First-principles data

CaLaSb2 (R-3m), (11-26) slab; r2SCAN; surface formation energy: 0.52 J/m2
Hf3BiSe (P4/nmm), (001) surface; rev-vdW-DF2; surface formation energy: 0.22 J/m2